First-principles data

amorphous InGaZnO₄ cooled from the melt at 3 K/ps, O atom (bonded to 3 In and 1 Ga; 3.14 Å from the defect) at interstitial H (charge -1; as H on metal; nearest metals Zn at 1.8 Å, Zn at 2.0 Å, Ga at 2.0 Å, Ga at 2.8 Å and Zn at 3.1 Å) by HSE06 on r2SCAN geometries (remark: such values missed their lab check; a learned potential made the glass; usually not the lowest form at this charge) -> quadrupole coupling C_Q of ¹⁷O -2.44 MHz